Compound  Symmetry  System  measured  Method  Remark  Result
CdIn2GeO6  P-6m2  -  -  LDA  -  D_calc 6.686 g/cm^3; mean nearest-neighbour (NN) spacing 1.978 angstrom; a-axis lattice constant 3.463 angstrom; unit cell dimension c 12.22 angstrom; mean Cd-site bond distance (CN = 5) 2.164 angstrom
GeSn3Si2N8  C2, No. 5  +1.5% biaxial strain parallel to (001)  -  PBE  -  electron effective mass 0.21 m0
SiSn  P63mc  -  -  PBE  doubtful: it includes the strain energy of another functional's geometry  E_form 0.2 eV/atom
delta2-molybdenum mononitride  -  -  MoN (phase not stated): formation enthalpy -17 kcal/mol  PBE  doubtful: it includes the strain energy of another functional's geometry  E_form -0.4 eV/atom
CdAl2HfO6  P-3m1, No. 164  under biaxial strain of +3% in the (0001) plane, other dimensions fixed  -  PBEsol  -  strain energy 21.26 meV/atom; mean in-plane stress (negative in compression) 9.343 GPa
NbSnS4  -  2D sheet  -  WC  -  electronic DOS in a window of about ±0.2 eV centered on the Fermi energy 0.470 states/eV per atom
AlNbTe4  I222, No. 23  shear strain of +4.5% between the [010] and [001] directions  -  r²SCAN  -  calculated energy gap 0.6 eV
CaCl2  -  sheet, +2.4% biaxial strain in its plane  -  MACE-MPA-0 (machine-learned potential)  -  strain energy 5.044 meV/atom; mean normal membrane stress (tension positive) 0.643 N/m
Pb2SnTiO6  P4/mmm, No. 123  -  -  PBEsol  -  average volume per atom 13 Å3/atom
TiCu  P4/nmm, No. 129  -  -  EAM (force field)  without LO-TO splitting  highest phonon wavenumber at q = 0 (without LO–TO splitting) 267 1/cm
TlMnVF6  P321, No. 150  -  -  PBE+U  -  E_form -2.8 eV/atom
Fe2Ge3Si  Fmm2  +3% shear strain between [001] and [010]  -  PBEsol  -  electronic DOS in a window of about ±0.4 eV centered on the Fermi energy 0.462 states/eV per atom; maximum spin magnetic moment on a single atom 1.186 μB; strain energy 4.946 meV/atom; shear stress σs 3.919 GPa
MgZn6O7  C2/m, No. 12  ε_[010] = -1.2%, uniaxial  -  rigid-ion Morse (force field)  -  average volume per atom 9 Å3/atom
MoZrN2  P-6m2, No. 187  -  -  PET-OMAD-S (machine-learned potential)  -  average volume per atom 11 Å3/atom
MgZn5O6  Cm, No. 8  -  -  MACE-MPA-0+D3(BJ) (machine-learned potential)  -  E_form -1.8 eV/atom
Ru3IrO8  Cmmm, No. 65  +1% biaxial strain parallel to (010)  -  LAK  -  average volume per atom 11 Å3/atom
NiAu  R-3m, No. 166  -2% biaxial strain parallel to (0001)  -  MACE-MPA-0 (machine-learned potential)  -  average volume per atom 14 Å3/atom
yttrium phosphide  Fm-3m, No. 225  -  band gap 1.0 eV  HSE06  -  calculated energy gap 0.0 eV
YAlSe3  P63/mmc, No. 194  -  -  PBEsol  -  average volume per atom 25 Å3/atom
LuNi2B2C  I4/mmm  +2.4% biaxial strain in the (110) plane  -  PBEsol  -  εzz (z normal to the (110) plane) -1.177 %
HfVTi2O8  Cmmm, No. 65  -  -  PBEsol  -  a-axis lattice constant 6.537 angstrom; b lattice parameter 6.558 angstrom; unit cell dimension c 5.973 angstrom; D_calc 5.877 g/cm^3; mean nearest-neighbour (NN) spacing 1.942 angstrom; shortest O–neighbor distance in the first coordination shell 1.900 angstrom
Ca2CdZnO4  Cm, No. 8  -  -  PBE  -  D_calc 4.272 g/cm^3; mean nearest-neighbour (NN) spacing 2.120 angstrom; a-axis lattice constant 12.06 angstrom; b lattice parameter 3.747 angstrom; unit cell dimension c 6.506 angstrom; lattice angle β of the conventional cell 121.6 degrees
MnFeP2Se6  -  2D sheet, using the MnFeP2S6 cell parameters  -  PBEsol  -  magnetic moment per atom 0.5 μB/atom
molybdenum trioxide  -  2D sheet, biaxially strained in plane by -1%  -  HSE06@PBE  -  calculated energy gap 3.3 eV